Simulation summary

Crystal	Space group	Case	Functional	Remark	Result
BN (boron nitride)	No. 216	point defect C_i, chemical potentials referenced to the elemental phases	HSE06	a lower state may be missing; not checked against measurements	defect formation energy at the valence band maximum (q = -2) 20.30 eV
HfZrO4	P21	As on O's site, an ordered alloy, on the 2a site with 2 Zr + 1 Hf + 1 O neighbours at a mean 2.21 Å, in the growth that favours it most, with chemical potentials relative to the elements of 0 eV for As and -4.18 eV for O	r2SCAN with HSE06 band edges	not checked against measurements	defect formation energy at the valence band maximum (q = +3) -3.13 eV; defect formation energy at the valence band maximum (q = +2) -0.47 eV; defect formation energy at the valence band maximum (q = +1) 2.00 eV; defect formation energy at the valence band maximum (q = 0) 5.12 eV; defect formation energy at the valence band maximum (q = -1) 8.41 eV; formation energy ΔEf with the Fermi level at the center of the bandgap 4.85 eV
HfO2 (hafnium dioxide)	No. 29	point defect C_O, occupying 4a, 4 Hf + 3 O coordination at an average 2.33 Å, most favourable growth limit (C at 0 eV, O at -4.59 eV relative to the elements)	r2SCAN with HSE06 band edges	not checked against measurements	defect formation energy at the valence band maximum (q = +4) -6.38 eV; defect formation energy at the valence band maximum (q = +3) -3.77 eV; defect formation energy at the valence band maximum (q = +1) 1.71 eV; defect formation energy at the valence band maximum (q = -1) 7.54 eV; defect formation energy at the valence band maximum (q = -2) 10.63 eV
m-zirconium oxide	-	point defect S_O, 4e site, 3×Zr + 1×O coordination, d_avg = 2.21 Å, optimal growth limit for incorporation, with μ_S − μ_S(elemental) = -1.79 eV and μ_O − μ_O(elemental) = -4.63 eV	r2SCAN with HSE06 band edges	an unsure finite-size correction; not checked against measurements	defect formation energy at the valence band maximum (q = +6) -7.42 eV; defect formation energy at the valence band maximum (q = +5) -5.65 eV; defect formation energy at the valence band maximum (q = +4) -4.96 eV
4H-SiC	P63mc	Ni on C's site, on the 2a site with 4 Si neighbours at a mean 1.89 Å, in the growth that favours it most, with chemical potentials relative to the elements of -0.63 eV for Ni and -0.28 eV for C	r2SCAN with HSE06 band edges	not checked against measurements	defect formation energy at the valence band maximum (q = +2) 2.00 eV; defect formation energy at the valence band maximum (q = +1) 3.52 eV; defect formation energy at the valence band maximum (q = 0) 5.56 eV; defect formation energy at the valence band maximum (q = -1) 8.36 eV; defect formation energy at the valence band maximum (q = -2) 11.59 eV; formation energy ΔEf with the Fermi level at the center of the bandgap 5.09 eV